Simulation summary

- KSrGeO₃F [No. 187]: PBEsol ΔH_f -2.22 eV/atom
- SbCl5 [P21/c], at 4 GPa: HISS calculated band gap 3.50 eV
- Pd₄AgAu₂ [No. 5], Imm2 order: PBEsol calculated band gap 0.00 eV
- L12 Ni3Fe [Pm-3m]: PBEsol+SOC average DOS within approximately ±0.2 eV of the Fermi level 0.791 states/eV per atom, maximum spin magnetic moment on a single atom 2.855 Bohr magnetons, max. abs. orbital moment on a single atom 0.056 Bohr magnetons; vs experiment: ordered moment = 2.97 μB (Cu3Au type (L1_2), for Fe, 298 K, neutron diffraction and magnetization)